Calculated properties

Al4Ca2CuPd (space group Amm2), neutral vacancy on the aluminum sublattice (V_Al) (12-fold site), 32-atom cell, μi = μi(pure element); hybrid DFT (HSE06) (remark: doubtful: it includes the strain energy of another functional's geometry); formation enthalpy: 1.91 eV